{"compound": "Mg2CoBr6", "space_group": "P-31m", "method": "r2SCAN+U+rVV10", "energy above the ground-state hull [meV atom⁻¹]": 3, "theoretical density [g/cm^3]": 4.18}
{"compound": "YTaN2", "space_group": "P63/mmc", "method": "r2SCAN", "bulk modulus K [GPa]": 260}
{"compound": "ordered NbW0.2Mo0.8", "space_group": "#123", "method": "r2SCAN", "(ρλ)_max (worst transport axis) [×10⁻¹⁶ Ω m²]": 8.03}
{"compound": "Hf2ZrNiPd3As4", "space_group": "#6", "method": "r2SCAN", "density of electronic states at ε_F [per eV per atom]": 0.12}
{"compound": "HfCuSi2", "space_group": "#129", "method": "r2SCAN", "d_NN(Cu–Si) [angstrom]": 2.39, "NN Si–Si separation [angstrom]": 2.59, "d_NN(Hf–Si) [angstrom]": 2.73}
{"compound": "Sr3Tm2UP6", "space_group": "C2/m", "method": "r2SCAN+rVV10 shifted to the HSE06 gap", "refractive index at 589 nm nearly normal to the ab plane": 3.56, "refractive index along the b axis at 589 nm": 3.83, "n(589 nm) at 4° from the a axis": 4.11}
{"compound": "C24H26N4O14", "space_group": "P-1", "method": "r2SCAN+rVV10", "mean Bader effective charge Q_B of C [e]": 0.40, "mean Bader effective charge Q_B of H [e]": 0.26, "mean Bader effective charge Q_B of O [e]": -1.03, "mean Bader effective charge Q_B of N [e]": -0.47}
{"compound": "RhIr2", "space_group": "#71", "method": "r2SCAN", "N_4d(E_F) of Rh in states/(eV·Rh atom)": 0.85, "N_5d(E_F) of Ir in states/(eV·Ir atom)": 0.88}
{"compound": "Rb2Au2ZrTe4", "space_group": "#21", "method": "r2SCAN+rVV10", "effective electron mass in the a direction [m_e]": 0.37, "electron effective mass along c [m_e]": 0.49, "effective mass of electrons along the crystallographic b axis [m_e]": 1.5}
{"compound": "Li6Be3(BO3)4", "space_group": "P-1", "method": "r2SCAN+SOC", "valence-band spin splitting Δ_v [meV]": 0.00, "k-linear spin-splitting coefficient of the valence band [eV Å]": 0.00, "conduction-electron spin splitting [meV]": 0.00, "conduction-band spin-splitting coefficient α [eV Å]": 0.00}
{"compound": "Ba2ScMoO6", "space_group": "#139", "method": "r2SCAN+U", "shear modulus [GPa]": 87.8, "modulus of elasticity [GPa]": 222, "negative ratio of transverse to axial strain": 0.27, "theoretical density [g/cm^3]": 6.16, "inverse volume compressibility [GPa]": 159, "elastic anisotropy index Aᵁ": 0.14}
{"compound": "TlLa(CO3)2", "space_group": "C2/c", "method": "r2SCAN", "C-site V_zz [×10²¹ V/m²]": 2.91, "electric field gradient asymmetry η at the carbon nucleus": 0.19}
{"compound": "TlLaBr", "space_group": "P-3m1", "method": "r2SCAN+SOC", "valence-band spin-orbit splitting Δ_SO [eV]": 0.85, "valence-band spin splitting Δ_v [meV]": 0.00, "k-linear spin-splitting coefficient of the valence band [eV Å]": 0.00, "conduction-electron spin splitting [meV]": 0.00, "conduction-band spin-splitting coefficient α [eV Å]": 0.00}
{"compound": "KNaOsO4", "space_group": "I-4", "method": "r2SCAN", "mean Bader effective charge Q_B of K [e]": 0.88, "mean Bader effective charge Q_B of Na [e]": 0.90, "mean Bader effective charge Q_B of Os [e]": 2.22, "mean Bader effective charge Q_B of O [e]": -1.00}
{"compound": "ScCo2Sn", "space_group": "Fm-3m", "method": "r2SCAN", "reflectivity for light of wavelength 450 nm [%]": 44, "reflectivity for light of wavelength 550 nm [%]": 45, "reflectivity for light of wavelength 633 nm [%]": 45, "reflectivity for light of wavelength 650 nm [%]": 44}
{"compound": "Sc2Zn2Ge3", "space_group": "#12", "method": "r2SCAN", "imaginary dielectric function ε_2 (interband only) at 0.5 eV": 43, "imaginary dielectric function ε_2 (interband only) at 0.75 eV": 21, "imaginary dielectric function ε_2 (interband only) at 1 eV": 23, "imaginary dielectric function ε_2 (interband only) at 1.25 eV": 28, "imaginary dielectric function ε_2 (interband only) at 1.5 eV": 25, "imaginary dielectric function ε_2 (interband only) at 2 eV": 21}